Calculated properties

Compound & Symmetry & Functional & Mass per unit volume [g/cc] & E$_{coh}$ [eV/atom] & DOS at E$_{F}$ [per eV per atom] \\
\hline
Sc$_{2}$Ta$_{3}$C$_{5}$ (scandium tantalum carbide) & C2/m & DFT-PBE & 9.98 & 7.90 & 0.20 \\